Relaxed structures from a DFT study of H2O2 adsorbed on Mo(110) precovered with 2.3 (EtCp) per nm²

They can include metastable forms and reference structures, such as a clean host or a free molecule. Learned potentials proposed many of the starting structures, and made any amorphous part.

A slab (C28H38Mo100O2), relaxed in rev-vdW-DF2 with the first 50 atoms held:
168
Lattice="13.6343 0 0 -4.5448 12.8545 0 0 0 25" pbc="T T F"
Mo 0 0 6
Mo 2.727 0 6
Mo 5.454 0 6
Mo 8.181 0 6
Mo 10.907 0 6
Mo -0.909 2.571 6
Mo 1.818 2.571 6
Mo 4.545 2.571 6
Mo 7.272 2.571 6
Mo 9.998 2.571 6
Mo -1.818 5.142 6
Mo 0.909 5.142 6
Mo 3.636 5.142 6
Mo 6.363 5.142 6
Mo 9.089 5.142 6
Mo -2.727 7.713 6
Mo 0 7.713 6
Mo 2.727 7.713 6
Mo 5.454 7.713 6
Mo 8.181 7.713 6
Mo -3.636 10.284 6
Mo -0.909 10.284 6
Mo 1.818 10.284 6
Mo 4.545 10.284 6
Mo 7.272 10.284 6
Mo 0.909 1.286 8.226
Mo 3.636 1.286 8.226
Mo 6.363 1.286 8.226
Mo 9.089 1.286 8.226
Mo 11.816 1.286 8.226
Mo 0 3.856 8.226
Mo 2.727 3.856 8.226
Mo 5.454 3.856 8.226
Mo 8.181 3.856 8.226
Mo 10.907 3.856 8.226
Mo -0.909 6.427 8.226
Mo 1.818 6.427 8.226
Mo 4.545 6.427 8.226
Mo 7.272 6.427 8.226
Mo 9.999 6.427 8.226
Mo -1.818 8.998 8.226
Mo 0.909 8.998 8.226
Mo 3.636 8.998 8.226
Mo 6.363 8.998 8.226
Mo 9.089 8.998 8.226
Mo -2.727 11.569 8.226
Mo 0 11.569 8.226
Mo 2.727 11.569 8.226
Mo 5.454 11.569 8.226
Mo 8.181 11.569 8.226
Mo 7.283 2.551 10.432
Mo 12.724 2.565 10.433
Mo 9.107 5.155 10.433
Mo 2.725 7.706 10.417
Mo 8.14 7.718 10.45
Mo -0.926 10.287 10.45
Mo 4.566 10.293 10.434
Mo 7.266 10.296 10.44
Mo -1.78 12.826 10.429
Mo 3.624 12.845 10.437
Mo 0.901 12.851 10.448
Mo 10.914 0.01 10.468
Mo 1.826 2.573 10.492
Mo 4.536 2.583 10.475
Mo 9.998 2.579 10.46
Mo -1.795 5.128 10.459
Mo 3.631 5.141 10.47
Mo 6.367 5.136 10.462
Mo 0.928 5.152 10.468
Mo -2.722 7.696 10.459
Mo -0.005 7.735 10.469
Mo 5.427 7.709 10.464
Mo 1.805 10.294 10.475
Mo 9.988 10.251 10.452
Mo -4.516 12.852 10.454
Mo 0.903 1.271 12.524
Mo 10.005 6.425 12.54
Mo 11.847 1.214 12.559
Mo 3.713 1.327 12.602
Mo 6.495 1.377 12.617
Mo 10.875 3.81 12.568
Mo 5.495 3.911 12.574
Mo 1.779 6.363 12.629
Mo 4.575 6.419 12.595
Mo 7.315 6.454 12.582
Mo 0.838 9.039 12.556
Mo 3.555 8.951 12.648
Mo 9.133 9.03 12.64
Mo -2.667 11.6 12.647
Mo 2.778 11.555 12.559
Mo 9.134 1.228 12.746
Mo -0.039 3.783 12.695
Mo 8.19 3.926 12.665
Mo -0.887 6.404 12.69
Mo -1.86 8.993 12.707
Mo 6.365 8.972 12.739
Mo 5.441 11.491 12.658
Mo 8.229 11.519 12.659
Mo 2.722 3.886 12.818
Mo 0.093 11.669 12.753
O 3.588 2.481 14.367
C 9.355 3.007 14.523
C 4.784 8.196 14.53
C 4.109 10.461 14.531
C 7.002 2.827 14.584
C 0.568 6.101 14.636
C 9.004 10.269 14.635
C 7.61 1.427 14.659
H 4.473 2.703 14.709
C -0.609 5.194 14.713
C 1.789 5.208 14.677
C 10.22 9.363 14.676
C -2.246 10.289 14.71
C 5.628 10.396 14.663
C 9.501 11.657 14.718
O 0.239 11.899 14.715
C 9.08 1.575 14.835
C 1.261 3.824 14.784
C 8.123 3.803 14.778
C 6.007 8.973 14.837
C 3.593 9.067 14.755
H 10.301 3.452 14.888
C -0.172 3.824 14.935
H 4.725 7.152 14.903
C -2.703 11.652 14.877
H 0.633 12.743 14.996
H -1.57 5.533 15.114
H 7.094 6.458 15.066
H 0.774 9.146 15.051
H -1.278 9.999 15.129
H 3.567 11.255 15.071
H 8.894 12.48 15.107
H 1.841 3.018 15.234
H 6.137 3.044 15.231
H 7.128 0.646 15.26
H 11.882 2.36 15.284
H 2.609 5.503 15.342
H 0.57 7 15.256
H 8.158 9.986 15.263
H 6.165 11.146 15.256
H -2.102 12.451 15.306
H -2.559 7.573 15.502
H 9.31 7.579 15.461
H 9.632 1.036 15.61
H 6.721 8.643 15.595
C 10.19 8.211 15.675
C -0.86 2.777 15.782
H -0.16 1.928 15.88
C 8.155 4.775 15.932
H 6.039 5.327 15.946
H 9.128 5.3 15.899
H 2.603 7.599 15.919
C 2.716 8.697 15.928
C 7.034 5.8 15.958
C 1.35 9.355 15.981
H 1.404 10.448 16.056
H 7.097 6.445 16.849
H 0.755 8.977 16.828
H 8.148 4.196 16.879
H 3.269 8.933 16.861
H 11.642 4.101 17.105
C 10.166 8.674 17.138
C 12.393 3.299 17.173
H 9.279 9.291 17.347
H -2.578 9.278 17.374
H -0.362 3.707 17.694
H 11.968 2.494 17.792
H 10.149 7.811 17.822

A slab (C28H38Mo100O2), relaxed in rev-vdW-DF2 with the first 50 atoms held:
168
Lattice="13.6343 0 0 -4.5448 12.8545 0 0 0 25" pbc="T T F"
Mo 0 0 6
Mo 2.727 0 6
Mo 5.454 0 6
Mo 8.181 0 6
Mo 10.907 0 6
Mo -0.909 2.571 6
Mo 1.818 2.571 6
Mo 4.545 2.571 6
Mo 7.272 2.571 6
Mo 9.998 2.571 6
Mo -1.818 5.142 6
Mo 0.909 5.142 6
Mo 3.636 5.142 6
Mo 6.363 5.142 6
Mo 9.089 5.142 6
Mo -2.727 7.713 6
Mo 0 7.713 6
Mo 2.727 7.713 6
Mo 5.454 7.713 6
Mo 8.181 7.713 6
Mo -3.636 10.284 6
Mo -0.909 10.284 6
Mo 1.818 10.284 6
Mo 4.545 10.284 6
Mo 7.272 10.284 6
Mo 0.909 1.286 8.226
Mo 3.636 1.286 8.226
Mo 6.363 1.286 8.226
Mo 9.089 1.286 8.226
Mo 11.816 1.286 8.226
Mo 0 3.856 8.226
Mo 2.727 3.856 8.226
Mo 5.454 3.856 8.226
Mo 8.181 3.856 8.226
Mo 10.907 3.856 8.226
Mo -0.909 6.427 8.226
Mo 1.818 6.427 8.226
Mo 4.545 6.427 8.226
Mo 7.272 6.427 8.226
Mo 9.999 6.427 8.226
Mo -1.818 8.998 8.226
Mo 0.909 8.998 8.226
Mo 3.636 8.998 8.226
Mo 6.363 8.998 8.226
Mo 9.089 8.998 8.226
Mo -2.727 11.569 8.226
Mo 0 11.569 8.226
Mo 2.727 11.569 8.226
Mo 5.454 11.569 8.226
Mo 8.181 11.569 8.226
Mo 0.008 0.008 10.423
Mo 5.473 0.015 10.444
Mo 4.523 2.567 10.445
Mo 7.257 2.603 10.448
Mo 9.992 2.565 10.44
Mo 3.639 5.112 10.443
Mo -1.806 5.164 10.443
Mo 0.021 7.721 10.425
Mo 5.461 7.707 10.404
Mo -0.916 10.272 10.443
Mo 7.259 10.265 10.447
Mo 1.811 2.561 10.473
Mo 12.71 2.584 10.478
Mo 0.923 5.141 10.461
Mo 9.111 5.129 10.476
Mo 6.361 5.159 10.464
Mo -2.733 7.731 10.466
Mo 2.74 7.697 10.46
Mo 8.197 7.692 10.467
Mo 1.802 10.294 10.457
Mo 4.522 10.285 10.461
Mo 9.975 10.294 10.473
Mo -1.805 12.834 10.473
Mo 6.384 12.839 10.471
Mo 3.657 12.853 10.457
Mo 9.116 1.265 12.54
Mo 11.827 1.281 12.541
Mo 0.919 8.946 12.536
Mo -1.834 9.008 12.545
Mo -2.742 11.567 12.542
Mo 6.345 1.24 12.607
Mo 0.927 1.299 12.558
Mo 8.174 3.807 12.571
Mo -0.898 6.398 12.603
Mo 1.828 6.396 12.595
Mo 7.283 6.372 12.591
Mo 4.562 6.518 12.64
Mo 3.599 9.025 12.57
Mo 6.373 9.037 12.584
Mo 3.677 1.229 12.682
Mo 5.468 3.838 12.708
Mo 10.878 3.833 12.729
Mo -0.024 3.88 12.719
Mo 2.774 3.894 12.672
Mo 10.037 6.437 12.719
Mo 9.038 8.967 12.713
Mo -0.016 11.512 12.704
Mo 5.463 11.531 12.716
Mo 2.725 11.597 12.712
Mo 8.215 11.601 12.708
C 3.341 5.426 14.524
C 5.694 5.691 14.543
C 6.462 0.093 14.634
C 5.218 0.942 14.646
C 3.993 4.053 14.638
C -0.766 5.257 14.645
C -1.961 6.175 14.641
C 7.457 9.265 14.629
C 6.242 10.163 14.625
C 4.073 0.009 14.737
C -1.312 3.873 14.729
C 10.478 5.298 14.737
C 8.629 10.167 14.736
C 1.444 11.54 14.715
C 6.756 11.551 14.732
C 5.451 4.253 14.8
C 4.425 6.442 14.758
C 10.877 3.91 14.945
H 6.637 6.134 14.928
C 0.002 11.501 14.919
C 8.196 11.539 14.934
H 1.481 2.698 14.977
H 8.226 2.875 14.987
H 3.225 9.021 15.047
H 2.419 5.595 15.101
H 3.116 0.317 15.175
H -0.745 3.047 15.174
H 3.533 3.273 15.25
H 9.533 5.66 15.159
H -1.914 7.087 15.244
H 7.428 8.362 15.247
H 9.581 9.835 15.169
H 5.385 9.873 15.239
H 2.06 10.748 15.153
H 6.158 12.359 15.172
H 7.303 0.412 15.259
H 5.216 1.833 15.276
H 0.091 5.537 15.266
H 13.126 0.698 15.55
H 6.031 3.698 15.541
H -1.764 10.443 15.517
H -3.632 12.525 15.531
H 10.481 1.927 15.646
H -0.288 9.475 15.551
C -0.691 10.479 15.784
C 8.929 12.534 15.791
O 1.475 2.389 15.939
C 10.2 2.964 15.909
C 4.337 7.378 15.94
H 2.195 7.835 15.868
C 3.167 8.35 15.931
C 8.684 3.089 15.979
H 5.284 7.939 16.011
H 8.371 4.097 16.291
H 8.258 2.369 16.695
O 1.478 3.657 16.686
H 3.163 8.984 16.832
H 10.616 3.152 16.921
H 0.534 3.718 16.939
H 4.284 6.759 16.86
C -0.533 10.781 17.281
C 8.758 12.267 17.293
H -0.962 11.764 17.53
H 0.53 10.795 17.568
H 9.139 11.27 17.564
H 7.697 12.312 17.583
H 0.219 0.162 17.881
H -1.042 10.021 17.892

A slab (C28H38Mo100O2), relaxed in rev-vdW-DF2 with the first 50 atoms held:
168
Lattice="13.6343 0 0 -4.5448 12.8545 0 0 0 25" pbc="T T F"
Mo 0 0 6
Mo 2.727 0 6
Mo 5.454 0 6
Mo 8.181 0 6
Mo 10.907 0 6
Mo -0.909 2.571 6
Mo 1.818 2.571 6
Mo 4.545 2.571 6
Mo 7.272 2.571 6
Mo 9.998 2.571 6
Mo -1.818 5.142 6
Mo 0.909 5.142 6
Mo 3.636 5.142 6
Mo 6.363 5.142 6
Mo 9.089 5.142 6
Mo -2.727 7.713 6
Mo 0 7.713 6
Mo 2.727 7.713 6
Mo 5.454 7.713 6
Mo 8.181 7.713 6
Mo -3.636 10.284 6
Mo -0.909 10.284 6
Mo 1.818 10.284 6
Mo 4.545 10.284 6
Mo 7.272 10.284 6
Mo 0.909 1.286 8.226
Mo 3.636 1.286 8.226
Mo 6.363 1.286 8.226
Mo 9.089 1.286 8.226
Mo 11.816 1.286 8.226
Mo 0 3.856 8.226
Mo 2.727 3.856 8.226
Mo 5.454 3.856 8.226
Mo 8.181 3.856 8.226
Mo 10.907 3.856 8.226
Mo -0.909 6.427 8.226
Mo 1.818 6.427 8.226
Mo 4.545 6.427 8.226
Mo 7.272 6.427 8.226
Mo 9.999 6.427 8.226
Mo -1.818 8.998 8.226
Mo 0.909 8.998 8.226
Mo 3.636 8.998 8.226
Mo 6.363 8.998 8.226
Mo 9.089 8.998 8.226
Mo -2.727 11.569 8.226
Mo 0 11.569 8.226
Mo 2.727 11.569 8.226
Mo 5.454 11.569 8.226
Mo 8.181 11.569 8.226
Mo -0.901 2.579 10.436
Mo 7.286 2.589 10.4
Mo 11.799 5.135 10.444
Mo 3.602 5.153 10.44
Mo 5.463 7.726 10.448
Mo 8.193 7.734 10.435
Mo 10.916 7.683 10.436
Mo -0.902 10.277 10.407
Mo 7.279 10.29 10.435
Mo 6.351 12.838 10.448
Mo 2.724 0.001 10.473
Mo 8.17 0.003 10.464
Mo 13.623 0.003 10.451
Mo 10.011 2.539 10.47
Mo 1.845 2.569 10.485
Mo 4.539 2.568 10.471
Mo 6.348 5.15 10.452
Mo 9.085 5.133 10.46
Mo 0.9 5.163 10.454
Mo 0.028 7.705 10.485
Mo 2.756 7.715 10.46
Mo -3.619 10.273 10.452
Mo 1.815 10.263 10.464
Mo 4.535 10.297 10.487
Mo 0.895 12.848 10.467
Mo 5.538 3.895 12.531
Mo 8.243 3.863 12.535
Mo 8.173 11.486 12.539
Mo 0.865 1.219 12.646
Mo 9.045 1.25 12.573
Mo 6.38 1.348 12.58
Mo -0.033 3.785 12.614
Mo 2.697 3.854 12.596
Mo 4.536 6.418 12.64
Mo 10.039 6.462 12.631
Mo 0.941 8.936 12.566
Mo 6.382 8.949 12.624
Mo 9.112 8.982 12.586
Mo -1.799 9.077 12.631
Mo 5.46 11.549 12.578
Mo -2.748 11.597 12.585
Mo 0.002 11.635 12.596
Mo 11.8 1.213 12.716
Mo 10.94 3.775 12.682
Mo -0.902 6.408 12.719
Mo 7.331 6.453 12.723
Mo 3.682 9.006 12.687
Mo 2.7 11.54 12.742
Mo 3.713 1.287 12.825
Mo 1.827 6.37 12.804
O 3.193 2.763 14.355
C 10.481 8.023 14.494
C 12.369 3.504 14.65
C 11.041 6.618 14.65
C -0.791 8.145 14.594
C 5.475 1.094 14.719
C -0.34 1.312 14.684
C 0.035 2.754 14.651
C 5.026 7.802 14.673
C 6.541 7.856 14.683
C -2.013 8.978 14.745
H 3.646 9.606 14.658
C 1.086 11.57 14.675
C 0.1 12.712 14.661
C 6.882 0.721 14.806
C 11.293 2.495 14.751
C 5.875 5.605 14.755
O 1.786 6.358 14.78
C 4.676 6.391 14.822
C -1.136 6.737 14.838
C 11.864 1.164 14.922
H 2.385 2.582 14.87
C 7.042 6.469 14.868
C 2.432 12.114 14.869
H 9.548 8.266 15.034
H 0.174 8.509 14.984
H -2.999 11.679 15.007
H 0.329 0.55 15.101
H 5.892 4.548 15.054
H 1.205 5.655 15.12
H 8.892 1.377 15.202
H 5.112 1.983 15.239
H 10.328 2.748 15.194
H 10.501 5.866 15.239
H 3.732 6.054 15.248
H 7.06 8.656 15.223
H 0.823 10.632 15.17
H 7.668 2.645 15.347
H -1.338 4.397 15.27
C 4.11 8.81 15.343
H -0.769 12.624 15.324
H 0.784 3.118 15.374
H 7.901 6.223 15.497
H 3.158 11.627 15.525
H 7.296 11.977 15.527
C 7.865 1.581 15.565
H -0.604 6.156 15.595
H 5.711 12.736 15.571
H 3.245 8.262 15.747
H 9.468 10.558 15.744
C 11.32 0.062 15.796
C -2.069 9.934 15.917
C -3.161 10.992 15.868
H 5.577 10.283 16.006
H -1.09 10.431 16.01
C 4.805 9.626 16.435
H -2.192 9.333 16.842
H -3.161 11.611 16.78
H 4.082 10.253 16.978
C 7.819 1.338 17.081
H 5.287 8.955 17.162
H 8.1 0.304 17.332
C 11.509 0.354 17.291
H 12.575 0.49 17.531
H 6.803 1.514 17.466
H 10.979 1.273 17.584
H 8.508 2.013 17.61
H 6.578 12.382 17.907
